Calculated properties

GGA-PBEsol gives aluminum nickel oxide (AlNiO3) in R3c a lowest ω_opt(Γ) (< 0 if imaginary) of 106.7 cm^-1. GGA-PBEsol gives HfTi2C4 in Immm a volume per atom of 9.3 A^3/atom. mBEEF gives scandium indium nitride (Sc4In3N7) in I4/mmm (at 3 gigapascals) a strong-absorption onset (α = 10 μm⁻¹) of 3.035 eV, an optical reflectivity at a wavelength of 589 nm of 27.59 %, a real part of the complex refractive index at 589 nm of 3.200, an imaginary refractive index (589 nm) of 0.191, a real part of the complex refractive index at 193 nm of 2.345 and an imaginary refractive index (193 nm) of 1.609. MACE-MPA-0 (machine-learned potential) predicts that CdTlSbS in R3m has a C44 of 11.51 GPa, a ν_VRH of 0.361, a polycrystalline P-wave velocity of 3.036 km/s, an aggregate shear-wave velocity V_S of 1.417 km/s and an elastic-constant Debye temperature T_D of 148.8 K. r²SCAN predicts that Co3Si in Pm-3m has a bulk modulus K of 165 GPa. PET-OMAD-S (machine-learned potential) predicts that SrAgAl3Ga3 intermetallic in P4mm (-0.5% biaxial strain parallel to (100)) has a volume per atom of 19.9 A^3/atom. PBEsol+SOC predicts that Fe3CoPt2 in P2/m (-2.4% biaxial strain in the (010) plane) has a mean density of states in a window of roughly ±0.2 eV centred on E_F of 0.595 states/eV per atom, a highest spin moment of any atom of 2.759 Bohr magnetons and a maximum absolute site-resolved orbital moment m_orb of 0.059 Bohr magnetons. PBEsol+DMFT predicts that cobalt nickel selenide (CoNi3Se4) in P-43m (-1.5% biaxial strain parallel to (110), zero out-of-plane strain) has a highest long-lived on-site d-electron moment in the paramagnetic (PM) phase of 0.499 Bohr magnetons, a largest equal-time local magnetic moment of any d shell of 1.570 Bohr magnetons and a quasiparticle mass enhancement of 1.481.